Calculated properties

* Nb (niobium) (Im3̄m), cleavage fracture on (111) planes, cut between atomic planes 0.95 Å apart: r2SCAN meta-GGA (remark: r2SCAN probably overstates the clean faces' magnetism) decohesion stress at 0.15 Å opening without atomic relaxation 9.84 GPa, decohesion stress at 0.3 Å opening without atomic relaxation 17.7 GPa, decohesion stress at 0.45 Å opening without atomic relaxation 23.6 GPa, decohesion stress at 0.6 Å opening without atomic relaxation 27.6 GPa, decohesion stress at 0.8 Å opening without atomic relaxation 30.0 GPa, decohesion stress at 0.87 Å opening without atomic relaxation 30.1 GPa